{"formula": "TaIr3", "sg": "R-3m", "case": "(0001) surface, 4.5 Å film", "xc": "MS1", "remark": "doubtful: it includes the strain energy of another functional's geometry", "surface energy [J/m²]": 2.88}